With r2SCAN+rVV10, we obtain for a Fm3̄m BaF₂(111)/I4₁/a AgTcO₄(001) junction an interfacial work of separation of 0.488 J/m2, a shortest nearest-neighbour distance across the interface of 2.36 Å and an interface dipole of -0.779 eV.
With r²SCAN, we obtain for orthorhombic IrErB₄ (Pbam) a modulus of elasticity in shear of 152 GPa and a Young's modulus E of 377 GPa.
Calculations on hexagonal Ta₂Zr₃SiB₈ (101̄5) (P6̄m2) with r²SCAN yield a surface formation energy of 2.71 J/m2.
With r2SCAN+rVV10 with HSE06 band edges, we obtain for I4/m Ti5Se4(100) on Fm-3m ZrO2(111) (remark: this method failed a lab check: a barrier's change between two metals on one substrate) a Schottky barrier Φn of 0.262 eV and a Schottky barrier Φp of 4.73 eV.
With r2SCAN+rVV10, we obtain for a Fm3̄m HfN(100)/P6₃mc BeO(112̄0) junction (remark: this method failed a lab check: work of separation) an interfacial work of separation of 2.67 J/m2.
Calculations on Fm-3m CaO(100) on P4mm BaTiO3(110) with r2SCAN+rVV10 with HSE06 band edges yield a valence band offset ΔEv (positive if lower in BaTiO₃) of 1.25 eV and a conduction band offset ΔEc (positive if lower in BaTiO₃) of 3.28 eV.
Calculations on a P6₃/mmc Ti(101̄1)/Fd3̄m Ge(100) junction with r2SCAN+rVV10 yield a shortest nearest-neighbour distance across the interface of 2.54 Å and an interface dipole of -0.270 eV.
Calculations on rhombohedral ThCaB₂N₄ (R32) with r²SCAN yield an E_form of -1.51 eV atom⁻¹.